First-principles data

| Compound | Space group | System | Functional | Remark | Result | lab value |
|---|---|---|---|---|---|---|
| Nb3Mo3Co7 | R3m | -1% [0001] uniaxial strain | MACE-MPA-0 (machine-learned potential) | - | strain-induced change in total energy 1.124 meV per atom; σ (uniaxial, tension positive) -2.729 GPa | - |
| NbO2 | C2/m | (100) biaxial strain, ε = +2.4% | AM05 | - | density of states within about 0.4 eV of the Fermi energy 0.286 states/eV per atom | - |
| Sn3HfF10 | Pmmm | at 3 GPa | PBE | - | atomic volume 13.5 Å^3/atom | - |
| zincblende SiC | - | (001) biaxial strain, ε = -3% | PBE | - | calculated minimum direct band gap 4.523 eV | unstrained SiC (3C, F-43m): smallest direct gap = 6.0 eV (298 K) |
| BaGa2H2 | P-3m1 | +3% [0001] uniaxial strain | r²SCAN | - | calculated energy band gap 0.00 eV | - |
| AgIn | P4/mmm | (001) biaxial strain, ε = +2.4% | LDA | - | density of states within about 0.2 eV of the Fermi energy 0.351 states/eV per atom; avg. Fermi velocity vF 11.47 10⁵ m/s; direction-averaged in-plane stress σip (positive for tension) 2.087 GPa | - |
| ordered W0.5Mo0.5Te2 | P21/m | - | PBE+D3(BJ) | - | density of states within about 0.4 eV of the Fermi energy 0.333 states/eV per atom | - |
| ZrSi3O8 | C2/m | - | PBE | - | conduction-band effective mass 1.06 m₀ | - |
| W2C | P-31m | - | WC | doubtful: it includes the strain energy of another functional's geometry | ΔEf -0.06 eV atom⁻¹ | W2C (P-3m1): formation enthalpy = -26.4 kJ/mol (298 K) |
| Ti3VO8 | Immm | - | r²SCAN | - | net magnetic moment μ 0.08 μB per atom | - |
| TiTaN2 | P3m1 | +2.4% biaxial strain in the (0001) plane, other dimensions held | rSCAN | - | calculated energy band gap 0.00 eV | - |
| γ-HMnO2 | - | at 8 GPa | HSE06 | - | calculated energy band gap 2.94 eV | - |